## Ga6P5Sb (Cm)
HISS results
calculated smallest direct gap: 1.720 eV

## TaAu5 (C2/m), (110) surface plane, film 11.1 angstroms in thickness
PBEsol results
density of states within about 0.2 eV of the Fermi level: 0.565 states/eV per atom

## W3Mo2Ni (Amm2), (010) surface, 6.4 Å film
PBEsol results
calculated band gap: 0.00 eV

## Ti2RuAu (P4/mmm), (110) surface, 4.3 Å film
HSE06 results
density of states within about 0.2 eV of the Fermi level: 0.790 states/eV per atom

## Mn3NiSn8 (P422)
MACE-MPA-0 (machine-learned potential) results
remark: not the ground state
elastic Debye temperature: 249.7 K

## Y3Cu3Al2In (Amm2)
r2SCAN results
mean distance from Al to its 12 nearest neighbours: 3.005 Å

## ZrMoSi (Pnma), (001) surface plane, film 8.2 angstroms in thickness
PBEsol results
density of states within about 0.2 eV of the Fermi level: 0.679 states/eV per atom

## In2Sn2O7 (C2/m)
MACE-MPA-0 (machine-learned potential) results
elastic Debye temperature: 321.7 K

## Cr3HfTi2N6 (P3m1), neutral N-site vacancy (site 4 of 6), supercell of 48 atoms
PBEsol+DMFT results
largest lasting moment of a d shell in the paramagnet: 2.917 μB
largest instantaneous moment of a d shell: 3.209 μB

## In3B3P5As (P3m1), Si substituting for B (next to 3 As and 1 P), 1 in 9
r2SCAN+SOC results
density of states within about 0.4 eV of the Fermi level: 0.093 states/eV per atom

## Ba2LaNbO6 (C2/m), Sc substituting for Ba, 1 in 6
SevenNet-0 (machine-learned potential) results
substitution energy: 0.14 eV

## Sc4HfNi5 (P4/mmm), neutral Sc-on-Hf antisite defect, 40-atom supercell, referenced to the pure elements
N12 results
remark: doubtful: it includes the strain energy of another functional's geometry
defect formation energy: -0.04 eV

## LiMgPtSb (F-43m), (110) surface plane, film 6.9 angstroms in thickness
r2SCAN results
density of states within about 0.2 eV of the Fermi level: 0.234 states/eV per atom

## Cu3Au-type Ni3Sn, Re on the Sn site, 1/8 substitution
SCAN+rVV10 results
density of states within about 0.4 eV of the Fermi level: 0.662 states/eV per atom

## IrGeP (Pmn21), neutral Ge vacancy, 24-atom cell, from the pure elements
optB88-vdW results
remark: doubtful: it includes the strain energy of another functional's geometry
defect formation energy: 2.45 eV

## Ti4TaRu5 (P4/mmm), (110) surface plane, film 6.5 angstroms in thickness
AM05 results
remark: doubtful: it includes the strain energy of another functional's geometry
surface energy: 2.90 J/m2

## SrCa5Sn10 (Amm2)
r2SCAN results
energy of formation: -0.56 eV/atom

## K3BP2 (C2/c), (110) surface plane, film 12.3 angstroms in thickness
HSE06 results
mean distance to the nearest neighbour: 2.446 Å
distance between the film's outermost nuclei: 10.66 Å
shortest distance between two atoms: 1.762 Å

## YPdAs (Pnma), (100) surface plane, film 10.4 angstroms in thickness
r2SCAN+D3(BJ)-ATM results
surface energy: 1.67 J/m2

## Ru2AlSi (P4/mmm), (110) surface, 6.2 Å film
rVV10 results
calculated band gap: 0.00 eV

## YZr2N3 (P-3m1), (11-20) surface plane, film 9.8 angstroms in thickness
r2SCAN+SOC results
work function: 2.79 eV

## Hf3ZrTi2Ge3 (Amm2)
rVV10 results
density of states within about 0.4 eV of the Fermi level: 0.653 states/eV per atom

## SnPt2S4Se2 (P3m1)
HSE06+D3(BJ) results
calculated widest gap near the Fermi level: 1.107 eV
calculated gap between filled and empty levels: 1.107 eV

## BaAuSb (P6_3/mmc), neutral Sb-site vacancy, 24-atom supercell, referenced to the pure elements
SG4 results
defect formation energy: 2.68 eV